Calculated properties

1. amorphous InGaZnO4 of low density (5.53 g/cm³), O atom (bonded to 2 In and 1 Ga at 1.84 to 2.13 Å), defect-free, quenched sample 4: HSE06 on r2SCAN geometries (remark: such values missed their lab check; a learned potential made the glass) ¹⁷O quadrupole coupling C_Q (eQV_zz/h) 4.76 MHz